When Sc₂GeSe in No. 194 is calculated with DFT-r2SCAN, the formation enthalpy is -1.43 eV/atom.

When Sc₆Ga₂O (scandium gallium oxide) in No. 225 is calculated with DFT-r2SCAN, the formation enthalpy is -1.06 eV/atom.

When PbHgCu₂Se₂Te₂ in No. 42 is calculated with DFT (LDA), the formation enthalpy is -0.12 eV/atom.

When Sc₂SnSb (scandium tin antimonide) in No. 166 is calculated with r2SCAN+rVV10, the formation enthalpy is -0.82 eV/atom.

We ran DFT-PBEsol on Ga3BP4 in P-4m2 and found that its formation enthalpy is -0.26 eV/atom.

We ran DFT-PBEsol on BaAs₂ (barium arsenide) in No. 11 and found that its formation enthalpy is -0.80 eV/atom.

We ran rev-vdW-DF2 on LaTeCl in P63mc and found that its formation enthalpy is -1.97 eV/atom.

When WVTiC₃ (tungsten vanadium titanium carbide) in No. 174 is calculated with PET-OMat-S (machine-learned potential), the formation enthalpy is -0.18 eV/atom.

We ran DFT (LDA) on intermetallic MnPd₂Pt in No. 123 and found that its formation enthalpy is -0.13 eV/atom.

When intermetallic Ni₅Ag₃ in No. 65 is calculated with DFT-PBEsol, the formation enthalpy is 0.27 eV/atom.

We ran DFT (LDA) on CsInTe₂ (cesium indium telluride) in No. 119 and found that its formation enthalpy is -0.69 eV/atom.

We ran rev-vdW-DF2 on Ti2Nb2Ru in R-3m and found that its formation enthalpy is -0.21 eV/atom.

We ran DFT-PBEsol on PtTiSSe₃ in No. 156 (remark: doubtful: it includes the strain energy of another functional's geometry) and found that its formation enthalpy is -0.76 eV/atom.

When Al4SbAs3 in Pm-3m is calculated with DFT-HSE06, the formation enthalpy is -0.15 eV/atom.

Experimentally, TiN (fcc metal lattice, Fm-3m) has a formation enthalpy of -337.9 kJ/mol (298 K). When TiN in P-62m is calculated with DFT-r2SCAN, the formation enthalpy is -1.53 eV/atom.

When CdCa₂SeO₆ in No. 148 is calculated with SCAN+rVV10, the formation enthalpy is -2.03 eV/atom.

We ran DFT-PBEsol on Sr₂MgTe₃ (strontium magnesium telluride) in No. 164 and found that its formation enthalpy is -1.41 eV/atom.

When Si₆C₃SnGe₂ in No. 42 is calculated with PET-MAD-S 1.6 (machine-learned potential), the formation enthalpy is 0.38 eV/atom.

We ran r2SCAN+D3(BJ) on ScClIBr in C2 and found that its formation enthalpy is -2.12 eV/atom.

When Cu6S2Se in I4/mmm is calculated with r2SCAN+D3(BJ) (remark: doubtful: it includes the strain energy of another functional's geometry), the formation enthalpy is -0.11 eV/atom.

We ran r2SCAN+rVV10 on intermetallic MnCo₄Ga₃ in No. 166 and found that its formation enthalpy is -0.25 eV/atom.

We ran DFT-HSE06 on Sc2CS in P63/mmc and found that its formation enthalpy is -1.54 eV/atom.

We ran PET-OMat-S (machine-learned potential) on intermetallic Ag₂CuIn in No. 44 (remark: doubtful) and found that its formation enthalpy is 0.02 eV/atom.

When AlNi₄Sb (aluminum nickel antimonide) in No. 216 is calculated with DFT-PBEsol, the formation enthalpy is -0.13 eV/atom.

We ran DFT-HSE06 on intermetallic Hf₂TaCu in No. 123 and found that its formation enthalpy is 0.00 eV/atom.

We ran DFT (LDA) on Al₂MgB₂O₇ in No. 155 (remark: doubtful: it includes the strain energy of another functional's geometry) and found that its formation enthalpy is -3.02 eV/atom.

We ran DFT (LDA) on intermetallic Y₄RuCu₃ in No. 123 and found that its formation enthalpy is -0.25 eV/atom.

When AlAuAgAsS₄ in No. 1 is calculated with PBEsol+D3 (remark: doubtful: it includes the strain energy of another functional's geometry), the formation enthalpy is -0.37 eV/atom.

We ran PET-OMat-S (machine-learned potential) on LiNaGa₂S₄ (lithium sodium gallium sulfide) in No. 82 and found that its formation enthalpy is -0.98 eV/atom.

We ran DFT-HSE06 on intermetallic TaNb₅ in No. 65 and found that its formation enthalpy is 0.00 eV/atom.

When Na₂PbI₄ (sodium lead iodide) in No. 65 is calculated with PET-OMat-S (machine-learned potential), the formation enthalpy is -1.14 eV/atom.

When intermetallic CrFePt₂ in No. 119 is calculated with DFT-HSE06, the formation enthalpy is -0.44 eV/atom.